formula & space group & case & functional & result \\
\hline
In$_2$AlN$_2$As & P3m1, no. 156 & - & PBE & min. optical phonon freq. at Γ (imag. as negative) 29.12 cm^-1 \\
InScAl2N4 & P-42m & - & PBE & min. optical phonon freq. at Γ (imag. as negative) 166.6 cm^-1; ⟨ε$_∞$⟩ 6.014; n$_{avg}$ (long-wavelength limit, mean over directions) 2.452; birefringence (n$_e$ − n$_o$) 0.063 \\
tungsten diselenide & - & atomically thin sheet, +4% in-plane biaxial strain & GFN1-xTB (tight binding) & min. optical phonon freq. at Γ (imag. as negative) 171.6 cm^-1 \\
HfSiC$_2$ & P6$_3$mc, no. 186 & - & PET-OMat-S+D3(BJ) (machine-learned potential) & min. optical phonon freq. at Γ (imag. as negative) 36.87 cm^-1 \\
CdZn$_2$Te$_3$ & I-4m2, no. 119 & shear strain of +1.5% between the [001] and [110] directions & PBEsol & min. optical phonon freq. at Γ (imag. as negative) 39.32 cm^-1 \\
Zn$_2$In$_3$AlO$_8$ & R-3m, no. 166 & - & SevenNet-0 (machine-learned potential) & min. optical phonon freq. at Γ (imag. as negative) 71.51 cm^-1 \\
pyrite-type titanium dioxide & - & - & PET-OMat-S (machine-learned potential) & min. optical phonon freq. at Γ (imag. as negative) -233.5 cm^-1 \\
Cs$_2$Cd$_3$N$_2$S & P6/mmm, no. 191 & - & PET-OMat-S (machine-learned potential) & min. optical phonon freq. at Γ (imag. as negative) -183.2 cm^-1 \\
TaNbN2 & P4/mmm & - & LDA & min. optical phonon freq. at Γ (imag. as negative) -248.1 cm^-1 \\
alpha-PbO & P4/nmm & - & PBE+D3(BJ) & min. optical phonon freq. at Γ (imag. as negative) 81.13 cm^-1 \\
beta-Si3N4 & P63/m & +0.75% uniaxial strain along [0001] & non-SCC DFTB (tight binding) & min. optical phonon freq. at Γ (imag. as negative) 132.6 cm^-1 \\
PdSeS & P2$_1$/c, no. 14 & under uniaxial strain of -1% in the [001] direction & rVV10 & min. optical phonon freq. at Γ (imag. as negative) 31.15 cm^-1 \\
Li$_2$SbVO$_6$ & R-3, no. 148 & - & PET-MAD-S 1.6 (machine-learned potential) & min. optical phonon freq. at Γ (imag. as negative) 150.3 cm^-1 \\
ordered Ga$_{0.5}$Al$_{0.5}$P & R3m, no. 160 & - & PBEsol & min. optical phonon freq. at Γ (imag. as negative) 89.67 cm^-1 \\
ScAg & P4/nmm, no. 129 & - & PBEsol & min. optical phonon freq. at Γ (imag. as negative) 110.6 cm^-1 \\
thallium & P6$_3$/mmc, no. 194 & under biaxial strain of +0.5% in the (0001) plane & PET-OMAD-S (machine-learned potential) & min. optical phonon freq. at Γ (imag. as negative) 26.64 cm^-1 \\
ordered Mg$_{0.75}$Hg$_{0.25}$S & P3m1, no. 156 & - & PET-OMat-S (machine-learned potential) & min. optical phonon freq. at Γ (imag. as negative) 35.34 cm^-1 \\
CdZnTe2 & P3m1 & +1.5% uniaxial strain along [11-20], other dimensions held & PBEsol & min. optical phonon freq. at Γ (imag. as negative) 33.31 cm^-1 \\
CdZn$_2$S$_2$Te & Imm2, no. 44 & keeping the MgZn$_2$S$_2$Te lattice & PBE & min. optical phonon freq. at Γ (imag. as negative) 42.83 cm^-1 \\
LaBiIn2O6 & R32 & - & r2SCAN & min. optical phonon freq. at Γ (imag. as negative) -136.2 cm^-1 \\
NbP & I41md & +3% biaxial strain in the (110) plane & SevenNet-0 (machine-learned potential) & min. optical phonon freq. at Γ (imag. as negative) 110.8 cm^-1 \\
corundum-type In2O3 & R-3c & +3.6% biaxial strain in the (0001) plane, other dimensions held & PBE & min. optical phonon freq. at Γ (imag. as negative) 104.6 cm^-1 \\
Ge2HfTiO6 & Amm2 & - & MACE-MPA-0 (machine-learned potential) & min. optical phonon freq. at Γ (imag. as negative) -215.1 cm^-1 \\
KNi2Se2 & I4/mmm & +1% biaxial strain in the (001) plane & PET-MAD-S 1.6 (machine-learned potential) & min. optical phonon freq. at Γ (imag. as negative) -43.91 cm^-1 \\
alpha-cristobalite germania & - & - & PBEsol+D3(BJ) & min. optical phonon freq. at Γ (imag. as negative) 80.72 cm^-1 \\
CuInCr$_4$S$_8$ & F-43m, no. 216 & - & MACE-MPA-0 (machine-learned potential) & min. optical phonon freq. at Γ (imag. as negative) 96.40 cm^-1 \\
Hg$_2$Zn$_5$S$_6$Te & R3m, no. 160 & - & LDA & min. optical phonon freq. at Γ (imag. as negative) 16.09 cm^-1 \\
zinc-blende germanium carbide & - & ε = +3.6% along [111], all other strain components zero & GFN1-xTB (tight binding) & min. optical phonon freq. at Γ (imag. as negative) 537.9 cm^-1 \\
ordered In$_{0.5}$Ga$_{0.5}$N & R-3m, no. 166 & keeping the InAlN$_2$ lattice & PBE & min. optical phonon freq. at Γ (imag. as negative) 140.5 cm^-1 \\
NbVN$_2$ & P-6, no. 174 & - & PET-OMat-S (machine-learned potential) & min. optical phonon freq. at Γ (imag. as negative) 235.2 cm^-1 \\
AlYSc$_2$O$_6$ & R32, no. 155 & - & SevenNet-l3i5+D3(BJ) (machine-learned potential) & min. optical phonon freq. at Γ (imag. as negative) -212.8 cm^-1 \\
Cr$_2$FeRuN & P4/mmm, no. 123 & - & PBE & min. optical phonon freq. at Γ (imag. as negative) -178.3 cm^-1 \\